Simulation summary

Calculations on the Σ17 (410)[001] symmetric tilt grain boundary in rutile TiO2 with r²SCAN (remark: may depend on the cell's size) yield a minimum O-O distance of 2.42 Å, a minimum O-Ti distance of 1.72 Å and a minimum Ti-Ti distance of 2.95 Å.

With r²SCAN, we obtain for the Σ5 (310)[001] symmetric tilt grain boundary in rutile SnO2 a minimum O-O distance of 2.58 Å, a minimum O-Sn distance of 1.99 Å and a minimum Sn-Sn distance of 3.20 Å.